Compound; Symmetry; System; expt.; Method; Remark; Result
Hf6Hg4C5; P-3m1; -; -; r²SCAN; -; "area-weighted mean surface energy from the Wulff construction 0.95 J m⁻²; largest {hkl} Wulff area fraction 57 %; flatness of the equilibrium crystal shape 2.72; elongation of the equilibrium crystal habit 1; sphericity of the Wulff shape 0.73; formation energy of a 5 nm nanoparticle -0.610 eV/atom"
NbPt5Si2(102) surface; P4/mcc, No. 124; -; -; r2SCAN+rVV10; -; specific surface energy 1.9 J m⁻²
Cu4GeO4; I-4m2; -; -; HSE; -; volume 17 Å^3/atom
MgCdS2(210) surface; Pna2_1, No. 33; -; -; r²SCAN; -; specific surface energy 0.5 J m⁻²
Ag2WTe4; I-42m, No. 121; -; -; r²SCAN; -; volume 33 Å^3/atom
MnIrP; Pnma, No. 62; -; -; r²SCAN; -; "shear modulus 57 GPa; Young's modulus E 153 GPa"
CaNi4As2; P4_2/mnm, No. 136; hydrogen interstitial; -; r²SCAN; in a cell of 28 atoms; "binding energy of a single interstitial H atom 0.06 eV; volume occupied by a single inserted H atom 3.7 Å^3"
MnGa3O6; P-1, No. 2; -; -; HSE; -; volume 11 Å^3/atom
Sr3Zr4N7; P2_1/m, No. 11; -; -; r²SCAN; -; magnetization M 0.0 μ_B/atom
Ge3SiO8; P2_1/c, No. 14; -; -; HSE; -; "computed minimum direct energy gap 4.44 eV; computed band gap with SOC 4.44 eV"
Cs2NiPt3Ge4; P1, No. 1; -; -; r²SCAN; -; "D_calc 8.54 g/cc; E_compound − E_competing phases 91 meV per atom; E_coh per atom 4.22 eV/atom; DOS at EF 0.39 per eV per atom"
Ni4B2P; Pnma, No. 62; -; -; DFT-LDA; -; computed band-gap energy 0.0 eV
Ni3IrS8(0001) surface; P-3m1, No. 164; slab: large; -; the study of adsorption in BEEF-vdW (on RPBE's structures); -; "standard deviation of the hydrogen adsorption energy over the BEEF-vdW ensemble 0.10 eV; standard deviation of the sulfur adsorption energy over the BEEF-vdW ensemble 0.08 eV; spread of the difference between the H* and S* binding energies across the BEEF-vdW ensemble 0.09 eV"
ScHf3C4; I4/m, No. 87; -; -; r²SCAN; -; ΔEf -0.9 eV/atom
Ca2Ni7Rh3; P6/mmm, No. 191; -; -; r²SCAN; -; ΔEf -0.1 eV/atom
Ta5B2C4; P-6m2, No. 187; -; -; r²SCAN; -; magnetization M 0.0 μ_B/atom
Ti2ReNi2Ga(11-20) surface; P-3m1, No. 164; -; -; RPBE; on (11−20), next to Ni and Ti; "dissociation barrier of adsorbed CO (RPBE) 1.09 eV; RPBE transition-state energy for CO dissociation -0.73 eV; RPBE dissociative adsorption energy of CO (adjacent fragments) -2.01 eV"
LiMg7V15PO32; P1; -; -; r2SCAN+U; -; ΔEf -2.6 eV/atom
Ag24PaO4(PO4)7; I23, No. 197; -; -; r2SCANh; -; magnetization M 0.0 μ_B/atom
Ni2Pd3Be3; P4/mmm, No. 123; neutral nickel monovacancy, Ni-rich regime; -; r²SCAN; -; ΔEf 1.9 eV
perrhenic anhydride (Re2O7); Cmc2_1, No. 36; -; "Re2O7 (P212121): density = 6.1 g/cm³ (298 K); Re2O7 (rhombic, P212121): cohesive energy = 5.2299 eV per atom (0 K)"; r²SCAN; -; "D_calc 6.73 g/cc; E_compound − E_competing phases 54 meV per atom; E_coh per atom 5.47 eV/atom"
CdBeTe2; P41212; -; -; r2SCAN+rVV10; -; ΔEf -0.4 eV/atom
Cd2PI(100) surface; I-42d, No. 122; -; -; r²SCAN; -; specific surface energy 0.4 J m⁻²
LuHf2Os6; R-3m, No. 166; -; -; r²SCAN; -; bulk elastic modulus 272 GPa